Computed values

| Formula | System | Theory | Remark | ΔE$_{max}$ of the proposed path vs. adsorbed reactant [eV] |
|---|---|---|---|---|
| surface reaction NO(ads) → N(ads) + O(ads) on Ir(211) | - | rev-vdW-DF2 | this method missed its lab check; a much lower path may exist; no saddle was found on the path | 1.07 |
| reaction Al(Me-amd)(CH3)* → Al(Me-amd)* + CH3* on Ru(0001) | Me-amd: N,N'-dimethylacetamidinate | RPBE//rev-vdW-DF2 | no saddle, as the path falls straight to the products; the top lies below the separated reactants or products | -0.29 |
| *Al(CH$_{3}$)I → *Al(CH$_{3}$) + *I over Mo(111) | - | rev-vdW-DF2 | this method missed its lab check; no saddle, as the path falls straight to the products; the top lies below the separated reactants or products | -0.01 |
| Al(CH$_{3}$CH(CH$_{2}$)CH$_{3}$)(CH$_{3}$)(ad) dissociation to Al(CH$_{3}$CH(CH$_{2}$)CH$_{3}$)(ad) + CH$_{3}$(ad) over Al$_{3}$Ta(110) with Al termination | - | r²SCAN+rVV10//rev-vdW-DF2 | the same calculation in rev-vdW-DF2 missed its lab check; no saddle, as the path falls straight to the products; the top lies below the separated reactants or products | 0.21 |